Computed values

According to the study of adsorption in HSE06+D4 (starting from r²SCAN+rVV10's structures), the (101) surface of Ag2Al2TeSe3 (C2) has a HSE06+D4 adsorption energy of sulfur of 0.02 eV.
According to the study of adsorption in HSE06+D4 (starting from r²SCAN's structures), the (112) surface of RhCu3 (I4/mmm) has a HSE06+D4 adsorption energy of sulfur of -1.62 eV.